Computed values

Crystal & Space group & Theory & Highest Γ-point phonon frequency including LO–TO splitting [cm^-1] \\
\hline
B1 Ni1 S7 Y3 & P63 & r²SCAN, with HSE06's ε∞ & 634 \\